First-principles data

Crystal  Space group  Case  Method  Remark  Result
In2O3 with an amorphous structure  -  In atom (bonded to 6 O; 3.81 Å from the defect) at an O vacancy holding one H (charge +1; as H on metal; the missing O was bonded to 3 In; nearest metals In at 2.2 Å, In at 2.2 Å, In at 2.3 Å, In at 3.8 Å and In at 3.8 Å)  LAK on r2SCAN geometries  such values missed their lab check, which had only other elements; a learned potential made the glass  ¹¹⁵In quadrupole coupling C_Q (eQV_zz/h) 163 MHz
gas-phase reaction Hf(CH3O)3Cp + Si(OH)(CH3)(OSiH3)2 → Hf(OSi(CH3)(OSiH3)2)(CH3O)3 + CpH  -  second reactant: a molecular model of a silanol beside a methyl; surface modeled: a low-k organosilicate  ωB97X-D3(BJ)  -  Hf–O internuclear separation for the new bond in the first-listed product 1.98 angstrom; Mayer's bond order for the new hafnium-oxygen bond in the first-listed product 0.92; Hirshfeld stockholder charge on the first product's hafnium atom 0.85 e; H-C bond length in the second product (bond formed by the reaction) 1.11 angstrom; Mayer bond order (MBO) of the newly formed H–C bond in the second product 0.92
the gas-phase dissociative electron attachment e⁻ + SiCl(NHMe) → Si(NHMe) + Cl⁻  -  -  B2GP-PLYP-D3(BJ)//ωB97X-D3(BJ)  not checked against measurements  minimum energy thermochemically required for the reaction at 0 K 0.95 eV
Ge dangling bond back-bonded to three Ge atoms near the Al2O3/Ge(001) interface  -  0.3 Å into the Ge from interface 1, the upper (001) face of Ge against Al2O3  HSE  one site in one model; one charge is only metastable; includes a wider rearrangement of the stack; this method failed its lab check on Si and SiC; includes rebonding  total mass-weighted displacement, +1/-1 13.8 amu^½ Å
surface vacancy on fcc Ir(331)  -  in a larger cell of 180 sites, ideal cut  RPBE  not checked against measurements  formation energy relative to the bulk 0.73 eV
V_O defect in amorphous In-Ga oxide, In/Ga = 1/2  -  180-atom sample no. 2, Fermi level at the conduction band minimum, against ½O2  HISS  a learned potential made the glass; not checked against measurements  defect formation energy at the lowest-energy site, q = 0 2.68 eV
nonpolar orthorhombic Pbcn HfO2 co-doped with 12.5% Ta on the cation sublattice and 6.25% N on the anion sublattice  -  stress-free, one quasi-random Hf28Ta4O60N4 cell  GGA-PBEsol  not checked against measurements  shortest lattice parameter of the pseudocubic cell 4.889 angstrom; median of the three pseudocubic lattice parameters 5.181 angstrom; largest pseudocubic lattice parameter 5.713 angstrom
4H-silicon carbide  -  Co(Si), 4H polytype, charge -1, spin 2, on the hexagonal site of Si, about Cs symmetry  PBEsol on HSE06 geometries  the ground state is unsure; not a gapped ground state in this method  net unpaired spin on all carbon atoms combined 1.19 electrons; net unpaired spin on all cobalt atoms combined 2.44 electrons; net unpaired spin on all silicon atoms combined 0.36 electrons
an isolated pair of neutral Mn and Zn atoms  -  lowest electronic state found, relative to the separate atoms  scalar-relativistic LDA  not checked against measurements  pair interaction energy at an interatomic distance of 2 Å 0.816 eV; pair interaction energy at an interatomic distance of 2.2 Å 0.178 eV; pair interaction energy at an interatomic distance of 2.4 Å -0.182 eV; pair interaction energy at an interatomic distance of 2.6 Å -0.317 eV; pair interaction energy at an interatomic distance of 2.8 Å -0.345 eV
low-density amorphous InGaZnO4 (5.53 g/cm³)  -  O vacancy (charge +1; the missing O was bonded to 2 In and 1 Ga; nearest metals In at 2.0 Å, In at 2.2 Å, Ga at 2.8 Å, Zn at 3.8 Å and Zn at 4.0 Å)  HSE06 on r2SCAN geometries  not checked against measurements; a learned potential made the glass; this form is never the stable one in HSE06  root-mean-square width of the entire electron spin resonance spectrum arising from indium, gallium and hydrogen hyperfine interactions 398.2 mT; second-moment width √M_2 of the full In, Ga and H ESR hyperfine envelope omitting the nucleus with the largest share of M_2 72.4 mT; participation ratio (PR) of the spin density as a fraction of a roughly 170-atom cell 0.036
reaction Zr(CH3)(Cp)* → Zr(Cp)* + CH3* on Si-terminated ZrSi2(021) (axes c < a < b)  -  -  RPBE//rev-vdW-DF2  -  E_a from the adsorbed reactant 0.09 eV
antipolar Pbca phase of Hf0.5Zr0.5O2 with Pb substituted on 6.25% of the cation sites and 3.12% of the O sites vacant for charge compensation  -  stress-free, one quasi-random Hf15Zr15Pb2O62 cell  HSE06 on r2SCAN+rVV10 geometries  not checked against measurements  shift of the highest occupied level from its position in the polar Pca2_1 phase, using anion alignment -0.03 eV; CBM position referenced to the CBM of the polar Pca21 phase, using anion alignment 0.10 eV
first intermediate in the aqueous cleavage of the Si-O bond of SiH3-OSiH3 (a cluster model of hydrogen silsesquioxane) by HF  -  3 further explicit waters, etchant at 1 mol/L, associative path; at this point: adduct  ωB97M-V/SMD//B3LYP-D4  -  bond order (Wiberg) of the Si–O linkage to the departing fragment 0.48; IAO net charge q(Si) of the central atom 1.03 e; IAO charge on the leaving O -1.03 e; Wiberg bond order of the new Si–F bond 0.37
hydrogen-passivated (2×1) reconstruction of the silicon (001) surface, outside the reaction site  -  reaction SiCl4(g) → SiCl3* + Cl* (dissociative adsorption; SiCl3 goes to the Ge atom and Cl to the Si atom) at the two atoms of one dimer (bare Si and bare Ge), 2.36 nm² cell  rev-vdW-DF2//r2SCAN+rVV10  not checked against measurements  precursor-state adsorption energy before reaction (negative = bound) -0.40 eV; product energy referenced to the separated reactants -2.16 eV
single W atom adsorbed on graphene  -  -  r2SCAN+rVV10  this method missed its lab check on metal adatoms; functionals disagree on its spin  E_b of the adatom relative to the free atom (negative = bound) -0.584 eV
atomically smooth, adsorbate-free PtSi(010) with the MnP structure  -  primitive surface cell  r²SCAN  -  outermost interlayer spacing change (+ expansion, − contraction) -7.2 %
third TS of the aqueous Si(GeH3)3-GeH3 + HF reaction (Si-Ge bond-breaking pathway, cluster model of SiGe)  -  3 further explicit waters, etchant at 1 mol/L, associative path; at this point: 2 H transfers  B3LYP-D4/C-PCM  -  Si-Ge bond distance (bond to the leaving group) 3.841 angstrom; imaginary-mode frequency ν_i (magnitude) 516 cm^-1
monoclinic HfO2  P21/c  Ni on Hf's site, net spin 2 μB at charge 0 and 1 μB at charge -1  DD-r2SCAN  the spin is unsure; a lower electronic state was found; such values missed their lab check  E_em^vert (e⁻ capture, initial q = 0) 3.66 eV; vertical optical transition energy for electron ionization at q = -1 6.37 eV
reaction C2H6* → C2H5* + H* on Ru/Si-terminated CsCl-type RuSi(110)  -  -  harmonic transition-state theory on rev-vdW-DF2  this method missed its lab check on barriers  200 °C forward rate constant, log10(k/s⁻¹) 2.2; 300 °C forward rate constant, log10(k/s⁻¹) 3.8; 400 °C forward rate constant, log10(k/s⁻¹) 5.0; log10 of the site-normalized backward rate constant in s⁻¹ at unit coverages, 300 °C 8.8; log10 of the reaction probability per gas-surface collision at 300 °C -8.4
pair of neutral As and In atoms in vacuum  -  lowest electronic state found, relative to the separate atoms  scalar-relativistic MP2  not checked against measurements  pair interaction energy at an interatomic distance of 1.3 Å 44.10 eV; pair interaction energy at an interatomic distance of 1.4 Å 28.09 eV; pair interaction energy at an interatomic distance of 1.5 Å 17.72 eV; pair interaction energy at an interatomic distance of 1.6 Å 10.89 eV; pair interaction energy at an interatomic distance of 1.8 Å 3.405 eV; pair interaction energy at an interatomic distance of 2 Å 0.314 eV
P_Si in CoSi2(111) (Si termination, depth 6.1 Å)  -  -  rev-vdW-DF2  -  h_P above the clean-surface top atomic plane -6.11 angstrom; off-centre displacement of the phosphorus atom 0.02 angstrom; shortest d(P–Co) 2.25 angstrom; shortest d(P–Si) 2.70 angstrom; q_Bader(P) -0.29 e; maximum relaxation distance of any host atom 0.08 angstrom
clean (-111) face of ZrO2 in the monoclinic phase  -  Cl atom (bonded to 2 Zr of the surface) of the adsorbed product of the step HfCl4 → HfCl3* + Cl*, coverage 0.75 per nm²  PBEsol ΔSCF on r2SCAN+rVV10 geometries  its lab check passed, but had no case like this; the product may have lower forms  chlorine 2p3/2 ionisation energy referred to the adsorbate-free surface's vacuum level after calibration against a single measured line 203.24 eV
SrBi3  Pm-3m  r2SCAN structure  LAK + Boltzmann transport with a constant relaxation time  the same calculation in r2SCAN missed its lab check on Hall coefficients for a constant mean free path; without dispersion, so weakly bound layers or chains may lie too far apart  ordinary low-field Hall coefficient R_H at 295 K (negative for electrons) 1.04 ×10⁻¹⁰ m³/C
a free-standing (111) film of 4 cation layers cut from polar orthorhombic (Pca21) Hf0.5Zr0.5O2  -  polar axis c, Hf and Zr in alternate planes, bare  one-shot HSE06 on r2SCAN+rVV10 orbitals and geometries  not checked against measurements; the k-mesh can miss a band edge  bulk-based EA of the positively polarized surface 1.52 eV; bulk-based EA of the negatively polarized surface 3.02 eV
Y/Ta co-substituted ZrO2 (monoclinic, P21/c) with cation fractions of 6.25% and 6.25%, respectively  -  stress-free, one quasi-random Zr28Y2Ta2O64 cell  r2SCAN+rVV10  not checked against measurements  average high-frequency dielectric constant ε_∞ 4.88
Al0.67Sc0.33N in the zinc blende structure with zinc occupying 6.25% of the cation sites and compensating vacancies at 2.08% of the nitrogen sites  -  stress-free, one quasi-random Al29Sc16Zn3N47 cell  HSE06 on r2SCAN+rVV10 geometries  this method missed its lab check  calculated band-gap energy (counting any defect levels) 1.50 eV
polar orthorhombic (Pca21) HfO2 with La on 6.25% of the cation sites, Al on 6.25% of the cation sites and compensating vacancies on 3.12% of the O sites  -  stress-free, one quasi-random Hf28La2Al2O62 cell, uniform polarization reversal with the polar and spacer layers swapping roles  GGA-PBEsol  the same calculation in r2SCAN+rVV10 missed its lab check; the polar phase is strongly distorted; includes an atom's hop to another site; real films switch at far lower fields  homogeneous-switching coercive field from the path's steepest slope, forward 8.0 MV/cm; E_c (intrinsic, max. path slope, backward) 7.6 MV/cm
bare Cr2O3(01-12)  -  reaction Cr* + Hacac(g) → Cr(acac)* + H* (on O) at a top Cr atom (originally bonded to 5 O), 1.32 nm² cell  RPBE//r2SCAN+rVV10  not checked against measurements  reaction energy of the ligand uptake step -0.68 eV
Si-Si bond oxidation by H2O2 in water (silicon cluster model SiF3-SiH3)  -  3 further explicit waters, etchant at 1 mol/L, multistep oxidation  DLPNO-CCSD(T)/CBS//B3LYP-D4 plus ωB97M-V/SMD solvation  this method missed its lab check  Gibbs free energy barrier at 25 °C (largest rise from the reactants or any preceding minimum) 65.4 kJ mol⁻¹; log10 of the Eyring rate constant per bond (s⁻¹) at 25 °C and 1 M etchant 1.3
transition state for diffusion of H into the Si-terminated tetragonal MoSi2(112) surface  -  the most weakly bound atom of an adsorbed layer of 9.7 H atoms/nm² (8 per cell), with the others left on the surface, between its most stable site up to 2.15 Å deep and that 2.15 to 4.3 Å deep  rev-vdW-DF2  -  h_H above the clean-surface top atomic plane -2.80 angstrom; shortest d(H–Si) 1.68 angstrom; shortest distance from this hydrogen atom to another hydrogen atom of the layer 4.31 angstrom; q_Bader(H) -0.51 e
solid W(C5H15N2Si)(NtBu)2Br (C5H15N2Si has SMILES CN(C)[N-][Si](C)(C)C)  -  molecular crystal, space group P21/c, 4 formula units per primitive cell, an ordered model of a disordered crystal  rev-vdW-DF2  -  density ρ 1.679 g/cm³; unit cell dimension along the unique axis 10.215 angstrom
pristine (110) facet of W  -  ordered monolayer of the carboxylic acid C13H26O2 (R-COOH → RCOO* + ½ H2, R = dodecyl), 4.04 molecules per nm², 2 per cell  r2SCAN+rVV10 on rev-vdW-DF2 geometries  this kind of calculation missed its lab check; such changes were mostly too negative  WF shift vs. uncoated substrate -2.23 eV